Computed values

| compound | symmetry | system | lab value | functional | remark | result |
|---|---|---|---|---|---|---|
| wurtzite GaN | P63mc | +2.25% shear strain between [11-20] and [1-100] | - | GFN1-xTB (tight binding) | - | strain energy per atom 1.135 meV atom⁻¹; σ_shear 1.247 GPa |
| Al2NP | Pmn21 | - | - | LDA | - | calculated E_g^dir 0.210 eV |
| Cs₃AuBr₂ | I4/mmm, tetragonal | - | - | rev-vdW-DF2 | without LO-TO splitting | highest optical phonon frequency at Γ 80 1/cm |
| Rh4Ni | I4/m | at 2.5 GPa | - | PBEsol | - | N(E) within ~0.2 eV of E_F 1.472 states/eV per atom |
| Ag₂Sn | C2/c, monoclinic | - | - | PBEsol | - | calculated electronic band gap 0.00 eV |
| beta-BeO | - | -1% uniaxial strain along [001] | unstrained BeO (hexagonal, P63mc): refractive index = 1.719 (293 K); unstrained BeO (wurtzite, P63mc): exciton binding energy = 175 meV, or 0.175 eV | HSE06+BSE | - | electron–hole binding energy of the lowest direct excitonic state 0.739 eV; n at 589 nm including e–h interaction 1.753 |
| Bi₂TeS₃ | P1, triclinic | - | - | PBEsol | doubtful | unit cell dimension b 7.180 Å |
| CaMg₆La | P6̄m2, hexagonal | - | - | PET-OMat-S (machine-learned potential) | without LO-TO splitting | highest optical phonon frequency at Γ 219 1/cm |
| CaHfNb₂B₈ | Immm, orthorhombic | - | - | HSE06 | - | calculated electronic band gap 0.00 eV |
| TiVSi | P4/nmm | +1% uniaxial strain along [100] | - | AM05 | - | N(E) within ~0.2 eV of E_F 0.513 states/eV per atom; strain energy per atom -0.152 meV atom⁻¹; uniaxial tensile stress (negative in compression) -0.388 GPa |
| BaSr₅Se₂Te₄ | C2/m, monoclinic | - | - | r2SCAN | - | harmonic average of the effective mass of holes over crystal directions 0.432 m_e; highest Γ-point phonon frequency of the simulation cell 148.5 1/cm; mixing enthalpy with respect to Immm Sr₃SeTe₂ and Immm Ba₃SeTe₂ 6.720 meV atom⁻¹ |
| BeCu₂Cl₄ | I4̄2m, tetragonal | - | - | PBEsol+D3(BJ) | - | calculated electronic band gap 1.68 eV |